Calculated properties

PbCd2Se3 (C2/c), (010) surface, 18.5 Å film; TM; VBM depth below vacuum: 4.63 eV
Li₂CaBr₄ (C2/m, monoclinic), (110) face, 8.1 Å thick; r²SCAN; VBM depth below vacuum: 7.31 eV
SrAg₂Te₂ (P3̄m1, trigonal), (101̄1) face, 7.1 Å thick; HSE06; VBM depth below vacuum: 4.92 eV
LuTeH (P6̄m2, hexagonal), (112̄0) face, 7.7 Å thick; SCAN+rVV10; VBM depth below vacuum: 5.19 eV
Ag₃Cd₂BiO₆ (C2/m, monoclinic), (010) face, 5.1 Å thick; WC; VBM depth below vacuum: 5.17 eV
HNiOCl (P6₃mc, hexagonal), (112̄0) face, 5.0 Å thick; r²SCAN; VBM depth below vacuum: 6.55 eV
Cs₂NbSeCl₅ (I4mm, tetragonal), (100) face, 10.9 Å thick; HSE12; VBM depth below vacuum: 7.15 eV
RbCaSb, film, in (100) orientation,, film thickness ~11 Å; HSE06; VBM depth below vacuum: 3.59 eV
PbBi2Po4 (R-3m), sheet, 2 layers; HSE06; VBM depth below vacuum: 4.93 eV
CsLiCdO₂ (P1̄, triclinic), (010) face, 5.6 Å thick; HSEsol; VBM depth below vacuum: 4.39 eV
SrHN (Pnma), (010) surface, 3.9 Å film; r²SCAN; VBM depth below vacuum: 3.13 eV
Li₅ReN₄ (Pmmn, orthorhombic), (010) face, 10.0 Å thick; r²SCAN; VBM depth below vacuum: 4.21 eV
Cd₄ZnS₃Se₂ (Cm, monoclinic), (010) face, 8.2 Å thick; HSE03; VBM depth below vacuum: 6.36 eV
scheelite ScVO₄, (101) face, 8.8 Å thick; HSE06; VBM depth below vacuum: 7.48 eV
Cs₂TlMnCl₆, film, in (110) orientation,, film thickness ~8 Å, plane indexed on the ordered lattice; PBEsol+U; VBM depth below vacuum: 6.10 eV
USbAsO6 (Cm), sheet, 2 layers; rVV10 (remark: doubtful); VBM depth below vacuum: 5.72 eV
WMoSSe₃ (Pm, monoclinic), ultrathin sheet, 2 monolayers; rev-vdW-DF2 (remark: doubtful); VBM depth below vacuum: 5.63 eV
Pt4S3Se5 (Cm), sheet, 2 layers; r2SCAN+D3(BJ) (remark: doubtful); VBM depth below vacuum: 5.07 eV
In₃Al₂NP₄ (Cm, monoclinic), (010) face, 7.8 Å thick; HSE06; VBM depth below vacuum: 5.97 eV
Ba4TeI4 (C2/m), (110) surface, 9.2 Å film; BEEF-vdW; VBM depth below vacuum: 2.92 eV
CdZn₄Te₅ (I4̄, tetragonal), (100) face, 9.7 Å thick; HISS+SOC; VBM depth below vacuum: 5.91 eV
Ga6PAs5 (Cm), (010) surface, 17.9 Å film; HSE06@PBE; VBM depth below vacuum: 5.29 eV
Ca₂Ni₃O₈ (C2/m, monoclinic), (110) face, 15.0 Å thick; BEEF-vdW; VBM depth below vacuum: 5.44 eV
InGaS₂ (P6₃mc, hexagonal), ultrathin sheet, 3 monolayers; PBEsol+D3(BJ) (remark: doubtful); VBM depth below vacuum: 6.33 eV